DFT results

We ran PET-OMat-S (machine-learned potential) on YCuSi (space group P-62m) and found that its E_f is -0.61 eV atom⁻¹.